Calculations on cubic zirconium mononitride (ZrN) [Fm3̄m] (in compression along [100], other stresses relaxed) with RPBE yield a true compressive stress at 0.8% compression of 3.72 GPa, a true compressive stress at 2% compression of 10.1 GPa, a true compressive stress at 4% compression of 23.0 GPa, a true compressive stress at 6% compression of 39.4 GPa, a true compressive stress at 8% compression of 59.1 GPa and a true compressive stress at 10% compression of 82.9 GPa.

Calculations on cubic boron arsenide (BAs) [F4̄3m] (in compression along [110], other stresses relaxed) with DFT-PBEsol yield a true compressive stress at 12% compression of 50.3 GPa, a true compressive stress at 14% compression of 59.2 GPa, a true compressive stress at 16% compression of 67.3 GPa, a true compressive stress at 18% compression of 68.9 GPa, a true compressive stress at 20% compression of 67.7 GPa and a true compressive stress at 22% compression of 47.2 GPa.

With DFT (r2SCAN), we obtain for hexagonal zinc(II) oxide (ZnO) [P6₃mc] (wurtzite structure, in compression along [2-1-10], other stresses relaxed) a true compressive stress at 12% compression of 17.8 GPa.

Calculations on cubic platinum dialuminide (PtAl₂) [Fm3̄m] (fluorite-type structure, in compression along [100], other stresses relaxed) with DFT (r2SCAN) yield a true compressive stress at 0.8% compression of 0.82 GPa, a true compressive stress at 2% compression of 2.13 GPa, a true compressive stress at 4% compression of 4.55 GPa, a true compressive stress at 6% compression of 7.63 GPa, a true compressive stress at 8% compression of 11.3 GPa and a true compressive stress at 10% compression of 15.1 GPa.